First-principles data

2H-TaS₂, Rh at the Ta position, 1 of 8 replaced by vdW-DF3-opt1 (remark: doubtful: the cells may differ in a second way, such as a distortion that only some of them made, so their differences needn't come from the stated change) => DOS near EF (about ±0.4 eV) 0.406 states/eV per atom
CaZrP₂ (112̄0) (R3m, #160), 3.8 Å thick by GGA-PBEsol => ionization potential 4.34 eV
In₂GaAlTe₄ (I4̄2m, #121), Cd at the In position, 1 of 8 replaced by N12 (remark: doubtful: it includes the strain energy of another functional's geometry) => substitution energy E_sub 0.57 eV
WMo3 (Fm-3m), (110) surface, 8.9 Å film by EAM (force field) => γ_surf 2.29 J/m2